- one Au atom on free-standing monolayer 1H-MoTe2 with two Te vacancies, one in each face and as close as they can be: HSE06+rVV10 on r²SCAN+rVV10 geometries (remark: not checked against measurements; leaving the opening costs more; at its deepest site the atom has taken the place of one Mo, which it pushed off) energy barrier for passing through the monolayer from its lowest-energy site 0.69 eV
- rutile TiO2 (P42/mnm), vanadium (V, which isn't a vacancy) on Ti's site, charge 0, spin 1/2, about C2v symmetry, nucleus: O with 2 Ti at 1.90 to 1.98 Å and 1 V at 1.96 Å, 1.96 Å from the atom with the most spin, mean of 4 alike: HSE06 hybrid DFT (remark: its structure isn't quite that of the measured centre) a_iso(¹⁷O) 3.66 MHz, A_dip(¹⁷O) (A∥ = A_iso + 2A_dip) -3.84 MHz, ¹⁷O quadrupole coupling constant -1.95 MHz, EFG asymmetry parameter η 0.81, net spin within the atom's Voronoi cell 0.012 electrons, s-orbital spin population in the atom's PAW sphere -0.001 electrons
- rutile tin dioxide, vacancy-niobium pair (V_Sn–Nb_Sn), in its lowest form at each charge: HSE06 hybrid DFT (remark: not checked against measurements) charge-state -2 relaxation volume, Fermi level pinned to the valence band edge 6.9 Å^3, Ω_rel for q = -2 with EF at the conduction-band minimum -10.7 Å^3
- bare Ag(111), ordered monolayer of the carboxylic acid C12H22O2 (R-COOH → RCOO* + ½ H2, R = undec-10-enyl), 3.97 molecules per nm², 2 per cell: optB88-vdW on rev-vdW-DF2 geometries (remark: not checked against measurements) ΔE_rxn per molecule (vs uncoated surface + gas, negative if favourable) -1.55 eV